Formula, System, Functional, Remark, (2-/3-) charge transition level above the VBM [eV], (2-/3-) charge transition level below the CBM [eV]
diamond-cubic germanium, substitutional H impurity (HGe), hybrid DFT (HSE06), "an unsure finite-size correction; a charge may not be stable; spin-orbit coupling matters here, and is left out; may be too deep; this method missed its lab check", 0.58, 0.18